First-principles data

r2SCAN+SOC predicts that Rb₂PbSnSb₂ [P3m1] has a spin-orbit-induced spin splitting in the valence band of 170 meV, a SOC-induced conduction-band spin splitting of 160 meV and a coefficient α of the linear-in-k spin splitting in the conduction band of 1.9 eV Å.
r2SCAN+SOC predicts that Ca2SbAt [R-3m] has a spin-orbit-induced spin splitting in the valence band of 0.00 meV, a linear-in-k valence-band spin-splitting parameter of 0.00 eV Å, a SOC-induced conduction-band spin splitting of 0.00 meV and a coefficient α of the linear-in-k spin splitting in the conduction band of 0.00 eV Å.
r2SCAN+SOC predicts that KSnAsS5 [Pbam] has a spin-orbit-induced spin splitting in the valence band of 0.00 meV, a linear-in-k valence-band spin-splitting parameter of 0.00 eV Å, a SOC-induced conduction-band spin splitting of 0.00 meV and a coefficient α of the linear-in-k spin splitting in the conduction band of 0.00 eV Å.
r2SCAN+SOC predicts that RuBiSb [P2₁/c] has a spin-orbit-induced spin splitting in the valence band of 0.00 meV, a linear-in-k valence-band spin-splitting parameter of 0.00 eV Å, a SOC-induced conduction-band spin splitting of 0.00 meV and a coefficient α of the linear-in-k spin splitting in the conduction band of 0.00 eV Å.
r2SCAN+SOC predicts that Li₂CeAs₂ [P3̄m1] has a spin-orbit-induced spin splitting in the valence band of 0.00 meV, a linear-in-k valence-band spin-splitting parameter of 0.00 eV Å, a SOC-induced conduction-band spin splitting of 0.00 meV and a coefficient α of the linear-in-k spin splitting in the conduction band of 0.00 eV Å.
r2SCAN+SOC gives dilead trioxide (Pb₂O₃) [P2₁/c] a spin-orbit-induced spin splitting in the valence band of 0.00 meV, a linear-in-k valence-band spin-splitting parameter of 0.00 eV Å, a SOC-induced conduction-band spin splitting of 0.00 meV and a coefficient α of the linear-in-k spin splitting in the conduction band of 0.00 eV Å.
r2SCAN+SOC predicts that Rb₂LiBP₂ [C2/m] has a spin-orbit-induced spin splitting in the valence band of 0.00 meV, a linear-in-k valence-band spin-splitting parameter of 0.00 eV Å, a SOC-induced conduction-band spin splitting of 0.00 meV and a coefficient α of the linear-in-k spin splitting in the conduction band of 0.00 eV Å.
r2SCAN+SOC predicts that Tl₂HfO₃ [P2₁/m] has a spin-orbit-induced spin splitting in the valence band of 0.00 meV, a linear-in-k valence-band spin-splitting parameter of 0.00 eV Å, a SOC-induced conduction-band spin splitting of 0.00 meV and a coefficient α of the linear-in-k spin splitting in the conduction band of 0.00 eV Å.
r2SCAN+SOC gives CaHfGe2O7 [C2] a spin-orbit-induced spin splitting in the valence band of 0.00 meV and a SOC-induced conduction-band spin splitting of 0.00 meV.
r2SCAN+SOC gives BaAgBiS3 [P21/m] a spin-orbit-induced spin splitting in the valence band of 0.00 meV, a linear-in-k valence-band spin-splitting parameter of 0.00 eV Å, a SOC-induced conduction-band spin splitting of 0.00 meV and a coefficient α of the linear-in-k spin splitting in the conduction band of 0.00 eV Å.
r2SCAN+SOC gives Ru₂SbAs₃ [Pm] a spin-orbit-induced spin splitting in the valence band of 33 meV and a SOC-induced conduction-band spin splitting of 24 meV.
r2SCAN+SOC predicts that Rb₆AuBr₅ [C2/m] has a spin-orbit-induced spin splitting in the valence band of 0.00 meV, a linear-in-k valence-band spin-splitting parameter of 0.00 eV Å, a SOC-induced conduction-band spin splitting of 0.00 meV and a coefficient α of the linear-in-k spin splitting in the conduction band of 0.00 eV Å.